Simulation summary

r2SCAN meta-GGA run on zinc indium gallium oxide Zn2InGaO5 (space group P6_3/mmc) finished: one-dimensional r.m.s. amplitude of vibration of zinc atoms at 0 K = 0.042 Å, one-dimensional r.m.s. amplitude of vibration of indium atoms at 0 K = 0.033 Å, one-dimensional r.m.s. amplitude of vibration of gallium atoms at 0 K = 0.036 Å, one-dimensional r.m.s. amplitude of vibration of oxygen atoms at 0 K = 0.053 Å
r2SCAN meta-GGA run on SrAu2Si2 (space group I4/mmm) finished: one-dimensional r.m.s. amplitude of vibration of strontium atoms at 0 K = 0.041 Å, one-dimensional r.m.s. amplitude of vibration of gold atoms at 0 K = 0.038 Å, one-dimensional r.m.s. amplitude of vibration of silicon atoms at 0 K = 0.052 Å
r2SCAN+rVV10 run on GeTe (space group Pnma) finished: one-dimensional r.m.s. amplitude of vibration of germanium atoms at 0 K = 0.051 Å, one-dimensional r.m.s. amplitude of vibration of tellurium atoms at 0 K = 0.043 Å
r2SCAN meta-GGA run on Y2Ag2SeS3 (space group Cm) finished: one-dimensional r.m.s. amplitude of vibration of silver atoms at 0 K = 0.052 Å, one-dimensional r.m.s. amplitude of vibration of yttrium atoms at 0 K = 0.041 Å, one-dimensional r.m.s. amplitude of vibration of selenium atoms at 0 K = 0.043 Å, one-dimensional r.m.s. amplitude of vibration of sulfur atoms at 0 K = 0.052 Å
r2SCAN+rVV10 run on kesterite Cu2ZnGeTe4 finished: one-dimensional r.m.s. amplitude of vibration of copper atoms at 0 K = 0.051 Å, one-dimensional r.m.s. amplitude of vibration of zinc atoms at 0 K = 0.049 Å, one-dimensional r.m.s. amplitude of vibration of germanium atoms at 0 K = 0.043 Å, one-dimensional r.m.s. amplitude of vibration of tellurium atoms at 0 K = 0.039 Å
r2SCAN+U run on Ba2Co2ClF7 (space group P2_1/m) finished: one-dimensional r.m.s. amplitude of vibration of barium atoms at 0 K = 0.039 Å, one-dimensional r.m.s. amplitude of vibration of cobalt atoms at 0 K = 0.043 Å, one-dimensional r.m.s. amplitude of vibration of chlorine atoms at 0 K = 0.058 Å, one-dimensional r.m.s. amplitude of vibration of fluorine atoms at 0 K = 0.068 Å
r2SCAN meta-GGA run on fluorite ThO2 finished: one-dimensional r.m.s. amplitude of vibration of thorium atoms at 0 K = 0.025 Å, one-dimensional r.m.s. amplitude of vibration of oxygen atoms at 0 K = 0.055 Å
r2SCAN+rVV10 run on silver gallium tin selenide AgGaSnSe4 (space group I-4) finished: one-dimensional r.m.s. amplitude of vibration of silver atoms at 0 K = 0.053 Å, one-dimensional r.m.s. amplitude of vibration of gallium atoms at 0 K = 0.047 Å, one-dimensional r.m.s. amplitude of vibration of tin atoms at 0 K = 0.040 Å, one-dimensional r.m.s. amplitude of vibration of selenium atoms at 0 K = 0.046 Å
r2SCAN meta-GGA run on calcium magnesium fluoride CaMg2F6 (space group C2/m) finished: one-dimensional r.m.s. amplitude of vibration of calcium atoms at 0 K = 0.052 Å, one-dimensional r.m.s. amplitude of vibration of magnesium atoms at 0 K = 0.050 Å, one-dimensional r.m.s. amplitude of vibration of fluorine atoms at 0 K = 0.065 Å
r2SCAN meta-GGA run on titanium nitride Ti4N3 (space group Cmmm) finished: one-dimensional r.m.s. amplitude of vibration of titanium atoms at 0 K = 0.038 Å, one-dimensional r.m.s. amplitude of vibration of nitrogen atoms at 0 K = 0.049 Å
r2SCAN meta-GGA run on yttrium silicide Y5Si4 (space group Pnma) finished: one-dimensional r.m.s. amplitude of vibration of yttrium atoms at 0 K = 0.040 Å, one-dimensional r.m.s. amplitude of vibration of silicon atoms at 0 K = 0.053 Å
r2SCAN+rVV10 run on ordered Ba0.5Ca0.5Te (space group R-3m) finished: one-dimensional r.m.s. amplitude of vibration of barium atoms at 0 K = 0.041 Å, one-dimensional r.m.s. amplitude of vibration of calcium atoms at 0 K = 0.056 Å, one-dimensional r.m.s. amplitude of vibration of tellurium atoms at 0 K = 0.041 Å
r2SCAN meta-GGA run on magnesium platinum arsenide MgPt5As (space group P4/mmm) finished: one-dimensional r.m.s. amplitude of vibration of magnesium atoms at 0 K = 0.053 Å, one-dimensional r.m.s. amplitude of vibration of platinum atoms at 0 K = 0.030 Å, one-dimensional r.m.s. amplitude of vibration of arsenic atoms at 0 K = 0.037 Å
r2SCAN meta-GGA run on Ag2Ga2SeS3 (space group C2) finished: one-dimensional r.m.s. amplitude of vibration of silver atoms at 0 K = 0.055 Å, one-dimensional r.m.s. amplitude of vibration of gallium atoms at 0 K = 0.045 Å, one-dimensional r.m.s. amplitude of vibration of selenium atoms at 0 K = 0.045 Å, one-dimensional r.m.s. amplitude of vibration of sulfur atoms at 0 K = 0.053 Å
r2SCAN+U run on magnesium manganese gallium oxide MgMn2GaO6 (space group P1) finished: one-dimensional r.m.s. amplitude of vibration of magnesium atoms at 0 K = 0.049 Å, one-dimensional r.m.s. amplitude of vibration of manganese atoms at 0 K = 0.035 Å, one-dimensional r.m.s. amplitude of vibration of gallium atoms at 0 K = 0.036 Å, one-dimensional r.m.s. amplitude of vibration of oxygen atoms at 0 K = 0.052 Å
r2SCAN meta-GGA run on LiMgAsO4 (space group Pnma) finished: one-dimensional r.m.s. amplitude of vibration of lithium atoms at 0 K = 0.096 Å, one-dimensional r.m.s. amplitude of vibration of magnesium atoms at 0 K = 0.051 Å, one-dimensional r.m.s. amplitude of vibration of arsenic atoms at 0 K = 0.035 Å, one-dimensional r.m.s. amplitude of vibration of oxygen atoms at 0 K = 0.057 Å
r2SCAN meta-GGA run on IrSbP (space group P2_1/c) finished: one-dimensional r.m.s. amplitude of vibration of iridium atoms at 0 K = 0.025 Å, one-dimensional r.m.s. amplitude of vibration of antimony atoms at 0 K = 0.031 Å, one-dimensional r.m.s. amplitude of vibration of phosphorus atoms at 0 K = 0.041 Å
r2SCAN meta-GGA run on MgZr(PO4)2·4H2O (space group P-1) finished: one-dimensional r.m.s. amplitude of vibration of magnesium atoms at 0 K = 0.054 Å, one-dimensional r.m.s. amplitude of vibration of zirconium atoms at 0 K = 0.034 Å, one-dimensional r.m.s. amplitude of vibration of hydrogen atoms at 0 K = 0.150 Å, one-dimensional r.m.s. amplitude of vibration of phosphorus atoms at 0 K = 0.040 Å, one-dimensional r.m.s. amplitude of vibration of oxygen atoms at 0 K = 0.065 Å
r2SCAN+rVV10 run on BaTb2S4 (space group Pnma) finished: one-dimensional r.m.s. amplitude of vibration of barium atoms at 0 K = 0.038 Å, one-dimensional r.m.s. amplitude of vibration of terbium atoms at 0 K = 0.035 Å, one-dimensional r.m.s. amplitude of vibration of sulfur atoms at 0 K = 0.052 Å
r2SCAN meta-GGA run on rubidium barium bismuth oxide RbBa2BiO5 (space group Immm) finished: one-dimensional r.m.s. amplitude of vibration of rubidium atoms at 0 K = 0.057 Å, one-dimensional r.m.s. amplitude of vibration of barium atoms at 0 K = 0.036 Å, one-dimensional r.m.s. amplitude of vibration of bismuth atoms at 0 K = 0.027 Å, one-dimensional r.m.s. amplitude of vibration of oxygen atoms at 0 K = 0.067 Å
r2SCAN+U run on scandium chromium oxide Sc3CrO6 (space group R-3) finished: one-dimensional r.m.s. amplitude of vibration of scandium atoms at 0 K = 0.039 Å, one-dimensional r.m.s. amplitude of vibration of chromium atoms at 0 K = 0.035 Å, one-dimensional r.m.s. amplitude of vibration of oxygen atoms at 0 K = 0.052 Å
r2SCAN+U run on titanium vanadium fluoride TiVF6 (space group R-3) finished: one-dimensional r.m.s. amplitude of vibration of titanium atoms at 0 K = 0.039 Å, one-dimensional r.m.s. amplitude of vibration of vanadium atoms at 0 K = 0.041 Å, one-dimensional r.m.s. amplitude of vibration of fluorine atoms at 0 K = 0.066 Å
r2SCAN+rVV10 run on lanthanum silver selenide LaAg3Se3 (space group R-3) finished: one-dimensional r.m.s. amplitude of vibration of silver atoms at 0 K = 0.051 Å, one-dimensional r.m.s. amplitude of vibration of lanthanum atoms at 0 K = 0.038 Å, one-dimensional r.m.s. amplitude of vibration of selenium atoms at 0 K = 0.045 Å
r2SCAN meta-GGA run on Bi2Mg4O9 (space group P-3c1) finished: one-dimensional r.m.s. amplitude of vibration of bismuth atoms at 0 K = 0.027 Å, one-dimensional r.m.s. amplitude of vibration of magnesium atoms at 0 K = 0.050 Å, one-dimensional r.m.s. amplitude of vibration of oxygen atoms at 0 K = 0.054 Å